B substituting for Si at the coincidence interface of tetragonal MoSi2(110) with N-terminated WC-type TaN(0001), substituting on the most open Si site, one solute atom per 0.71 nm², matched at 4:9 surface cells, rotated by 0.1°, TaN strained by 2.8% and 2.5% / DFT (r2SCAN) (remark: not checked against measurements; an idealized interface, with no sites tried inside the TaN) / solute segregation energy, referenced to a substitutional site in bulk MoSi$_2$ (negative values favour segregation) -0.27 eV
Ti-on-Mo substitution at the tetragonal-MoSi$_2$(110)/3C-SiC(111) coincidence interface, Si-terminated on the SiC side, solute on an Mo site 1.3 Å from the interface, one per 0.71 nm², 4:9 cell match, 0.1° rotation, SiC strain -2% and -2.3% / DFT (r2SCAN) (remark: not checked against measurements; an idealized interface, with no sites tried inside the SiC) / solute segregation energy, referenced to a substitutional site in bulk MoSi$_2$ (negative values favour segregation) -0.14 eV
tetragonal MoSi$_2$(110)/bcc Ta(110) coincidence interface with Al substituting for Mo, one solute per 1.06 nm² of interface, lattice-matched at 3:7 surface cells with a 24.7° twist, mismatch strain of 1.4% and -3.1% taken up by Ta / RPBE (remark: not checked against measurements; an idealized interface, with no sites tried inside the Ta) / lowest segregation energy, referenced to a substitutional site in bulk MoSi$_2$ (negative values favour segregation) -1.74 eV
Co substituting for Si at the coincidence interface of tetragonal MoSi2(110) with β-Si3N4(0001), substituting for Si 1.0 Å from the interface plane, one solute atom per 0.53 nm², matched at 3:1 surface cells, rotated by 29.9°, Si3N4 strained by 3.1% and 2.8% / DFT (r2SCAN) (remark: not checked against measurements; an idealized interface, with no sites tried inside the Si3N4) / solute segregation energy, referenced to a substitutional site in bulk MoSi$_2$ (negative values favour segregation) -0.98 eV
Ni substituting for Si at the coincidence interface of tetragonal MoSi$_2$(110) with Ti-terminated TiN(111), one solute atom per 0.71 nm², with TiN strained 0.9% and 0.6% to fit a 4:9 surface-cell match at 0.1° rotation / DFT (PBEsol) (remark: not checked against measurements; an idealized interface, with no sites tried inside the TiN) / lowest segregation energy, referenced to a substitutional site in bulk MoSi$_2$ (negative values favour segregation) -0.71 eV
arsenic substituted for silicon at the (103)[010] symmetrical tilt grain boundary in C11b-structured MoSi$_2$, one solute per 0.99 nm² of boundary area / RPBE (remark: not checked against measurements) / lowest segregation energy, referenced to a substitutional site in bulk MoSi$_2$ (negative values favour segregation) -0.05 eV